First-principles data

Crystal  Space group  Functional  Remark  Energy difference ΔE with respect to the Fmmm ordered configuration [meV atom⁻¹]
Au6ZnGa  Cmmm  LDA  doubtful: it includes the strain energy of another functional's geometry  1.585
Cs2Ca2H2Cl3F  Cmcm  r2SCAN  -  -1.942
K2TeI2Br2  Amm2  HSE06  -  10.39
W2Ru2Cu3Ni  Pmmm  MACE-MPA-0 (machine-learned potential)  -  -2.580
Cs2Rh2NiS4  Cm  PBEsol  -  -10.73
Cu3AgO4  Pmmm  PBEsol  -  23.79
Ru2In3Pb  Pmmm  HSE06  doubtful: it includes the strain energy of another functional's geometry  4.002
In2Au4SbBi  F222  PBEsol  -  2.811